Within HSE06, Hg1 O2 Zn1 [R3̄m] is found to have a HSE06 mean effective mass m* of the heavier charge carrier of 1.229 m₀.
In1 Pr1 Se5 Sr2 [Cmc2₁] was studied in HSE06, where its HSE06 mean effective mass m* of the heavier charge carrier equals 1.659 m₀.
Ba2 In1 Pr1 Te5 [Cmc2₁] was studied in HSE06, where its HSE06 mean effective mass m* of the heavier charge carrier equals 0.719 m₀.